Simulation summary

We ran SG4 on KNaGe2H6 (Pm) (remark: doubtful: the cell and its end members may not have kept one structure) and found that its enthalpy of mixing ΔH_mix from the P21/m end members KGeH3 and NaGeH3 is 10.13 meV atom⁻¹.